DFT results

Q: What does r²SCAN give for Mg2 Sr2 Zn15 [R-3m]?
A: The ΔH_f is -0.2 eV/atom.